{"formula": "CdZn3S4", "sg": "R3m", "xc": "PBEsol", "remark": "without LO-TO splitting", "top optical phonon [cm-1]": 341}
{"formula": "HfInRu2", "sg": "Fm-3m, No. 225", "xc": "rev-vdW-DF2", "density of states within about 0.2 eV of the Fermi level [states/eV per atom]": 1.055, "mean Fermi velocity [10⁵ m/s]": 2.888}
{"formula": "CoIrMo2Ru2Si6", "sg": "Fmm2, No. 42", "xc": "r2SCAN", "mean distance from Ir to its 8 nearest neighbours [Å]": 2.497}
{"formula": "Br3HgLi", "sg": "C2/m, No. 12", "xc": "LDA", "mean electron mass [m_e]": 0.32}